Computed values

monoclinic Si5H10N2Te2 (C2/c, No. 15), at p = 6 GPa
functional: TPSSh
calculated band gap: 2.58 eV

orthorhombic CsCoS2 (Immm, No. 71), (100) in-plane biaxial strain of -2.25%
functional: PBEsol+DMFT
calculated band gap: 0.00 eV